When GeS₂ (I-42d, #122) is calculated with DFT-r2SCAN, the electronic permittivity by r2SCAN is 5.32.
We ran DFT-r2SCAN on the (21-31) surface of β-V2N (P-31m) and found that its surface energy is 2.86 J/m².